{"compound": "cubic GaIn3Sb4", "space_group": "P-43m, No. 215", "method": "DFT (r2SCAN)", "cell volume per atom [Å3/atom]": 33.6}
{"compound": "tetragonal SnSi2Ge3", "space_group": "I-4m2, No. 119", "system": "(001) biaxial strain, ε_∥ = +1%", "method": "DFT (PBEsol)", "lattice parameter a [Å]": 4.085, "cell length c [Å]": 17.07}